Computed values

formula & symmetry & case & theory & remark & result \\
\hline
C2H2 adsorbed on the (100) facet of NiAl with Al as the terminating layer & - & - & RPBE//rev-vdW-DF2 & the same calculation in rev-vdW-DF2 missed its lab check on binding energies & harmonic Gibbs free energy of adsorption at 10 Pa and 200 °C -1.30 eV; harmonic Gibbs free energy of adsorption at 10 Pa and 300 °C -1.04 eV; harmonic Gibbs free energy of adsorption at 10 Pa and 400 °C -0.78 eV \\
amorphous In-Ga-Zn oxide (In:Ga:Zn = 2:1:3) & - & In atom (with a share of the trapped electrons; neighbours O at 2.06, 2.09, 2.14 and 2.24 Å; nearest metal Zn at 3.13 Å; 2.09 Å from the defect) at an O vacancy (charge 0; the missing O was bonded to 3 In and 1 Zn; nearest metals Zn at 1.9 Å, In at 1.9 Å, In at 2.1 Å, In at 2.3 Å and Ga at 3.3 Å) & HSE06 on r2SCAN geometries & such values missed their lab check, which had only other elements; a learned potential made the glass; the sign means little, as η is near 1 & ¹¹⁵In quadrupolar coupling constant C_Q 166 MHz; EFG tensor asymmetry 0.90 \\
IrF6···(CH3)2NNH2 reactant complex on the gas-phase protonolysis pathway to Ir(CH3N(CH3)NH)F5 + HF & - & multiplicity = 4 & r2SCAN-D4//ωB97X-D3(BJ) & not checked against measurements; strong spin-orbit coupling is left out & enthalpy relative to the separated reactants at 298 K -176.7 kJ mol⁻¹ \\
reaction Ti(N(CH3)2)3(Cp)* + H* → Ti(N(CH3)2)3* + CpH* on Si-terminated TiSi(210) (axes b < c < a) & - & - & optB88-vdW//rev-vdW-DF2 & this method puts whole depositions too far uphill & reaction energy with each species adsorbed separately -0.83 eV \\
hydroxylated (1-102) surface of α-Al2O3 with OH coverages of 4.1 nm⁻² (terminal) and 4.1 nm⁻² (bridging) & - & reacted acetylacetone (enol) (split into C5H7O2 (on Al) and H (on O)), areal coverage of 0.82 per square nanometer & r2SCAN on r2SCAN+rVV10 geometries & other products may be lower & vacuum level with the adsorbate relative to that of the adsorbate-free surface -0.52 eV \\
α-quartz SiO2(0001) with 9.7 geminal silanols per nm² after substituting F for 6.3 OH per nm² & - & one impact of a neutral 50 eV Ar atom, normal incidence, impact parameter 0.42 Å to a topmost F and 1.70 Å to H at 0.1 Å below the top, T = 0 K, at maximum force on the projectile & r2SCAN & not checked against measurements; one trajectory, not a mean & E_pot − E_pot(slab at rest, projectile at ∞) 17.69 eV \\
HfSiO4 & I41/amd & defect pair of a P-for-Si substitution and a P-for-Si substitution, charge 0, atom: P with 3 O at 1.57 to 1.59 Å and 1 Si at 2.31 Å, part of the defect & r2SCAN & - & ground-state q_Bader(P) 2.30 e \\
WSi2 & I4/mmm & Ir solute, chemical potentials bounded by the elemental phases or spontaneous vacancy formation, competing compounds not considered & optB86b-vdW on r2SCAN geometries & the same calculation in r2SCAN missed its lab check; may not be converged with the cell's size; this route is in doubt & equilibrium activation energy for diffusion by the W vacancy mechanism, relative to its most stable site (W-rich limit) 8.92 eV; Q (V_Si mechanism, equilibrium, W-rich, from the most stable site) 2.63 eV; Q (V_W mechanism, equilibrium, Si-rich, from the most stable site) 8.00 eV; equilibrium activation energy for diffusion by the Si vacancy mechanism, relative to its most stable site (Si-rich limit) 4.47 eV \\